Computed values

DLPNO-CCSD(T)/CBS//B3LYP-D4 plus ωB97M-V/SMD solvation run on oxidative attack of HO2⁻ on the Si–Si bond of the Si(SiH3)(OH)2–SiH3 cluster model of Si in water, no further explicit waters, etchant at 1 mol/L, an alternative to the lowest path found, multistep oxidation (remark: this method missed its lab check; with so few waters the barrier may be far off) finished: overall free-energy barrier ΔG‡ (25 °C, largest climb from the reactants or any earlier minimum) = 35.6 kJ mol⁻¹
RPBE//rev-vdW-DF2 run on dissociation of adsorbed NbCl5 into adsorbed NbCl4 and adsorbed Cl on the Si-terminated (10-12) surface of NbSi2 precovered with 7.8 Cl per nm², supercell area of 1.53 nm² (remark: the layer has a lower arrangement that the search missed; the saddle has no imaginary mode on a rigid slab; the surface itself rearranges; the layer rearranges into a higher form than its reference, and a lower one may exist) finished: saddle-point energy with respect to the gaseous reactant = 5.21 eV
HSE06 on r2SCAN geometries run on amorphous In-Ga-Zn-O (In:Ga:Zn = 2:1:2), O atom (bonded to 1 In and 2 Ga; 4.00 Å from the defect) at interstitial H (charge -1; as H on metal; nearest metals Zn at 1.6 Å, Ga at 2.9 Å, In at 3.0 Å, Zn at 3.0 Å and In at 3.5 Å) (remark: such values missed their lab check; a learned potential made the glass; usually not the lowest form at this charge) finished: ¹⁷O NMR quadrupolar coupling parameter C_Q = 5.20 MHz
r2SCAN meta-GGA run on P diffusion along the Σ3 (111)[1-10] symmetric tilt grain boundary in fcc Cu (remark: this method missed its lab check) finished: E_a along [1-10], with any defect formation energy included = 1.48 eV, E_a along [11-2], with any defect formation energy included = 1.48 eV, activation energy difference relative to bulk diffusion, along the easiest direction = -0.02 eV, Q_gb,min − Q_bulk + E_seg = -0.05 eV
r2SCAN meta-GGA run on amorphous ternary oxide containing indium and gallium in a mole ratio of 1 to 5, Ga atom (bonded to 5 O; 3.08 Å from the defect) at interstitial H (charge -1; as H on metal; nearest metals Ga at 1.6 Å, Ga at 1.7 Å, Ga at 2.7 Å, Ga at 3.1 Å and Ga at 3.1 Å) (remark: not checked against measurements; a learned potential made the glass; usually not the lowest form at this charge; without the cell's charged background, about 0.2 eV higher per unit of positive charge; with the core hole its sign may differ) finished: Ga 1s binding energy shift without final-state effects, relative to the Ga average in the defect-free film = -0.25 eV, initial-state Ga 1s core-level binding energy shift relative to the same atom in the defect-free structure = -0.12 eV
DD-PBE0 run on amorphous InGaZnO4 containing an O_i defect, at a site where it rests at charge 0 as a peroxide ion, with O bonded to Ga at 2.04 Å, Zn at 2.16 Å, In at 2.27 Å, and O bonded to Ga at 2.06 Å, Ga at 2.15 Å, In at 2.42 Å, Fermi level at the conduction band minimum, against ½O2 (remark: a learned potential made the glass; not checked against measurements, and a related check on crystals missed; one site in one model; includes a lasting rearrangement of the glass) finished: formation energy in charge state -2 = -1.97 eV
r2SCAN+rVV10//rev-vdW-DF2 run on OH* dissociation to H* and O* on the Si/Ti-terminated Ti5Si3(0001) surface (remark: the same calculation in rev-vdW-DF2 missed its lab check; run without spin, with rev-vdW-DF2's change with spin added; the program warned about an electronic state) finished: energy barrier for the surface reaction from the adsorbed initial state = 0.55 eV
harmonic transition-state theory on RPBE//rev-vdW-DF2 run on the reaction SiBr2Cl2* → SiBrCl2* + Br* on Si-terminated HfSi(210) (axes b < c < a) (remark: the reactant is unbound in this method, so this means little) finished: decadic logarithm of the forward rate coefficient in s⁻¹ at 200 °C = 9.6, decadic logarithm of the forward rate coefficient in s⁻¹ at 300 °C = 10.2, decadic logarithm of the forward rate coefficient in s⁻¹ at 400 °C = 10.6
r2SCAN meta-GGA run on amorphous In-Ga-Zn-O (In:Ga:Zn = 1:3:6), O atom (bonded to 1 Ga and 2 Zn; to 1 Ga and 3 Zn without the defect; 2.75 Å from the defect) at an O vacancy with one H 3.7 Å away (charge -1; as H on metal; the missing O was bonded to 1 Ga and 3 Zn; the metals nearest to the vacant site are Ga at 1.3 Å, Ga at 1.7 Å, Zn at 2.3 Å, Zn at 3.3 Å and Zn at 3.4 Å) (remark: such values missed their lab check; a learned potential made the glass; metals trap two of the electrons, and in HSE06 such forms are almost never as stable as charge +1) finished: ¹⁷O NMR quadrupolar coupling parameter C_Q = 5.88 MHz, quadrupolar asymmetry = 0.40
HSE06 ΔSCF on r2SCAN geometries run on ZB gallium(III) arsenide, Sc incorporated on the Ga sublattice (Sc_Ga), charge 0, atom: Ga with 4 As at 2.44 to 2.46 Å, 4.0 Å from the defect (remark: such values missed their lab check, which had only other elements; one k-point can split like atoms by about 0.3 eV) finished: Ga 2p XPS chemical shift relative to the defect-free host = 0.01 eV
HSE06-D3(BJ)//r2SCAN+rVV10 run on NiF2(110), reaction Ni(hfac)* + F* + Hhfac(g) → Ni(hfac)2* + HF(g) at a top Ni atom (originally bonded to 5 F), 1.20 nm² cell (remark: not checked against measurements; crowded by its periodic images) finished: ligand uptake energy (negative = exothermic) = 0.74 eV
r2SCAN+rVV10 on r2SCAN geometries run on fluorinated (-111) facet of m-HfO2 carrying 18.3 F per nm², one impact of a neutral 25 eV Kr atom, incident at 0° to the surface normal, trajectory 1.14 Å from F (height 1.0 Å above the top) and 1.30 Å from Hf (depth 0.5 Å below the top), 0 K slab (remark: not checked against measurements; one trajectory, not a mean; too near zero to tell its sign) finished: net energy change of the relaxed slab plus any departed species at rest, relative to the pristine slab and the free projectile = 0.04 eV